reaction Rh(cod)(Cp)* → Rh(cyclo[CCHCHCHCH])(cod)* + H* on Rh(111) precovered with 7.6 O per nm², 1.57 nm² cell, cod: 1,5-cyclooctadiene / harmonic transition-state theory on r²SCAN+rVV10//rev-vdW-DF2 (remark: the same calculation in rev-vdW-DF2 missed its lab check on clean surfaces' barriers; the layer has a lower arrangement that the search missed; the layer rearranges into a higher form than its reference, and a lower one may exist; the search may have missed a lower arrangement of the layer; any barrier to entering the layer is left out; the slab's lower magnetic state isn't used; may be too fast, as any rise to the separated fragments isn't counted) / decadic logarithm of the reactive sticking coefficient at 300 °C in the absence of blocking by the layer: 0.0
neutral hydrolysis of the Si–C bond of the SiC or SiCO model cluster Si(OH)3-CH2SiH3 in water, 6 further explicit waters, in pure water, an alternative to the lowest path found, dissociative path / ωB97M-V/SMD//B3LYP-D4 (remark: this method missed its lab check; rough, as a constrained structure stands in for a saddle) / Gibbs free energy barrier at 25 °C (largest rise from the reactants or any preceding minimum): 191.1 kJ mol⁻¹
initially bare Nb(110), after adsorbing 3.3 S per nm², reaction S(g) → S(surface), 0.92 nm² cell / RPBE//r²SCAN+rVV10 (remark: r2SCAN+rVV10 missed its lab check) / mean energy of reaction for building up this coverage from zero: -6.04 eV
OH-terminated α-cristobalite SiO2(101) with 4.9 single Si-OH groups per nm², band of the Si-O stretch of O bonded to Hf and Si (mixed with the Hf-O stretch of O bonded to Hf and Si; one mode per cell) at the reacting site after the step Hf-O-H* + ZnEt2 → Hf-O-ZnEt* + C2H6 (earlier: HfCl4 binds at O-H and loses Cl as HCl, then H2O replaces the grafted group's Cl with OH, releasing HCl (three times)), 1.6 nm² per periodic cell / GGA-PBEsol (remark: not checked against measurements; another conformer than in r2SCAN+rVV10; the product may have lower forms) / per-cell infrared absorption intensity for light polarized normal to the surface: 260 km/mol
W2C (#162), vacancy-mediated tantalum diffusion, on the W sublattice, in a pair with one W vacancy / PBEsol on r²SCAN geometries (remark: not checked against measurements) / solute–vacancy binding energy (positive = attractive): 0.04 eV
VN (P-6m2), In on V's site, rich limits set by the pure elements or spontaneous vacancies, ignoring other compounds / RPBE on r²SCAN geometries (remark: not checked against measurements; a structure wasn't relaxed in its final electronic state) / heat of solution of bulk indium at the V-rich limit: 6.62 eV / heat of solution of bulk indium at the N-rich limit: 4.68 eV
A-La2O3, vanadium substitutional on lanthanum, total magnetization (μB): 0 for q = +2, 1 for q = +1 / HISS (remark: such values missed their lab check) / E(q = +2, Req of q = +1) − E(q = +2, Req of q = +2): 1.50 eV / electron–phonon coupling strength (Huang–Rhys factor) in charge state +2, from the geometry of charge state +1: 39 / ħΩ (charge +2, +2/+1 configuration coordinate): 35 meV / E(q = +1, Req of q = +2) − E(q = +1, Req of q = +1): 1.53 eV / electron–phonon coupling strength (Huang–Rhys factor) in charge state +1, from the geometry of charge state +2: 40 / ħΩ (charge +1, +2/+1 configuration coordinate): 35 meV
gas-phase dissociation TeMe(NEt2)⁻ (in loosely held pieces) → Te(NEt2) + CH3⁻ / ωB97M-V//ωB97X-D3(BJ) (remark: not checked against measurements) / dissociation energy D_0: 2.40 eV
missing oxygen atom in amorphous In-Ga-Zn oxide with In, Ga and Zn in the atomic ratio 3:1:2, mean over 3 sites with 2 In + 1 Ga + 1 Zn around the O site, Fermi level at the conduction band minimum, against ½O2 / HSE (remark: a learned potential made the glass; not checked against measurements) / E^f (q = +2): 2.49 eV
Mg and Ti co-doped wurtzite AlN (16.7% and 16.7% of cation sites, respectively), +1% biaxially strained (0001) film, disorder represented by a single Al32Mg8Ti8N48 SQS, concerted polarization flip through the flat-layered hexagonal structure / r²SCAN+rVV10 (remark: not checked against measurements) / polarization switching barrier: 185.3 meV per formula unit / energy of the polarization-reversed state with respect to the starting state, for a fixed dopant arrangement: -1.5 meV per formula unit / Ps = ΔP/2 along the c axis: 118.8 μC/cm2
Si-I, substitutional bismuth atom paired with the vacancy, charge 0, spin 1/2, about Cs symmetry, nucleus: Si with 3 Si at 2.34 to 2.35 Å, 3.85 Å from the atom with the most spin / PBEsol on HSE06 geometries (remark: the ground state is unsure; may be spin-contaminated; rough, as it's sensitive to the k-mesh; the isotropic part lacks core polarization) / isotropic hyperfine constant a(²⁹Si): 54.9 MHz / axial spin-dipolar term b of the ²⁹Si A-tensor (A∥ = a_iso + 2b): 11.3 MHz
monoclinic HfO2 (#14), aluminum substitutional on hafnium paired with a sulfur substitutional on oxygen, charge +3, on the O site with 3 Hf at 2.04 to 2.14 Å, atom: Hf with 6 O at 2.02 to 2.23 Å and 1 S at 2.68 Å, 2.3 Å from the defect / HSE06 ΔSCF on r²SCAN geometries (remark: such values missed their lab check, which had only other elements; the frozen core may make Hf's shifts 10 to 20% too large) / Hf 4f XPS chemical shift relative to the defect-free host: 0.72 eV
4H-SiC (#186), magnesium substitutional on silicon paired with a fluorine interstitial defect, 4H polytype, charge 0, spin 1/2, on the quasi-cubic site of Si, about Cs symmetry, nucleus: C with 4 Si at 1.86 to 1.89 Å, 2.92 Å from the atom with the most spin, mean of 2 alike / r²SCAN on HSE06 geometries / local spin population from Voronoi analysis: 0.019 electrons
trigonal LiNbO3, lead substitutional on lithium / DD-RSH-CAM (remark: spin-orbit coupling matters here, and is left out) / (+3/+1) level relative to the valence band maximum: 3.39 eV / (+3/+1) level's depth below the conduction band minimum: 2.80 eV
β-Si3N4 (#176), hydrogen interstitial defect paired with a hydrogen interstitial defect, total magnetization (μB): 0 for q = +2, 1 for q = +1 / DD-r²SCAN (remark: one charge is never the lowest (negative U); the pair isn't bound at some charges) / (+2/+1) level relative to the valence band maximum: 4.39 eV / (+2/+1) level's depth below the conduction band minimum: 2.56 eV
wurtzite AlN, calcium substitutional on aluminum paired with a calcium substitutional on aluminum, lowest-energy configuration for each charge state / DD-r²SCAN (remark: not checked against measurements) / V_rel (q = 0): 24.0 Å3 / rate of change of formation energy with (001) in-plane biaxial tensile strain at charge 0: -611 meV/% / minimum ∂E_form/∂ε over orientations, uniaxial tension along [100] with lateral relaxation, charge state 0: -225 meV/% / maximum ∂E_form/∂ε over orientations, uniaxial tension along [100] with lateral relaxation, charge state 0: -207 meV/%
an N vacancy with added F near the interface of Al2O3 on Al0.25Ga0.75N(0001), 1.5 Å into the Al0.25Ga0.75N from interface 1, the Ga face, (0001), of Al0.25Ga0.75N against Al2O3 / HSE (remark: one site in one model; the defect moves or rebonds away from this site; a lower state of another sort isn't counted; not checked against measurements) / binding energy (BE) relative to gas-phase atomic F (EF − E_VBM = 0 in Al0.25Ga0.75N, positive means bound): 2.87 eV
the gas-phase abstraction Al(C2H5)3 + CF3 → Al(CH3CH)(C2H5)2 + CHF3 / ωB97M-V//ωB97X-D3(BJ) / Eckart tunneling correction factor for the highest transition state at 100 °C: 2.2 / Eckart tunneling correction factor for the highest transition state at 200 °C: 1.6 / Eckart tunneling correction factor for the highest transition state at 300 °C: 1.4 / Eckart tunneling correction factor for the highest transition state at 400 °C: 1.3
beta-Ga2O3 (#12), nitrogen substitutional on oxygen paired with a zinc substitutional on gallium, charge +2, at a 4-fold site of Ga and a 3-fold site of O, C1 symmetry, local vibrational mode: the only one, mainly a stretch of O-N / PBEsol at r²SCAN's lattice (remark: its lab check passed, but had no case like this) / harmonic vibrational frequency: 1319 cm⁻¹
Y diffusion along the coincident-site Rh(111)/SiO2(0001) heterointerface (O-terminated α-quartz SiO2), commensurate 13:4 interface supercell, rotated 13.9°, SiO2 strained -1.5%/-1.5% / GGA-PBEsol (remark: the same calculation in r2SCAN missed its lab check; an idealized interface; metastable, as the host can rebuild around the defect; the defect probably lies lower away from the interface) / solute segregation energy from the preferred site in bulk rhodium (negative for binding): -4.93 eV
adsorption system of HBr on hydroxylated ZrO2(001) (monoclinic phase), 7.5 bridging OH nm^-2, non-dissociative adsorption, θ = 0.93 nm⁻² / RPBE-D3//r²SCAN+rVV10 (remark: not checked against measurements; at best metastable, as a reacted form is lower in r2SCAN+rVV10) / ΔE_ads (negative means binding): -0.40 eV
clean Ir(100) surface after uptake of 10.2 F atoms/nm², 1.18 nm² slab cell / r²SCAN+rVV10 (remark: this method missed its lab check on level shifts) / work function: 6.73 eV / ΔWF vs. unmodified surface: 1.00 eV
TiSi (Pnma), cleavage on the (011) plane, FeB-type structure, axes b < c < a, cut between atomic planes 0.62 Å apart, with Si outermost on both sides / r²SCAN (remark: r2SCAN probably overstates the clean faces' magnetism) / decohesion energy without relaxation at a separation of 1.05 Å beyond the equilibrium interplanar spacing: 2.751 J/m² / decohesion energy without relaxation at a separation of 1.4 Å beyond the equilibrium interplanar spacing: 3.519 J/m² / decohesion energy without relaxation at a separation of 1.9 Å beyond the equilibrium interplanar spacing: 4.077 J/m² / decohesion energy without relaxation at a separation of 2.6 Å beyond the equilibrium interplanar spacing: 4.315 J/m² / decohesion energy without relaxation at a separation of 3.6 Å beyond the equilibrium interplanar spacing: 4.445 J/m² / unrelaxed W_sep at large separation: 4.508 J/m²
IrAl (#221), random substitution of aluminum by titanium, concentration 6% on the aluminum sublattice, 2.8 per 100 sites overall / LDA on PBEsol geometries / density of states at the Fermi level: 0.30 states/(eV atom)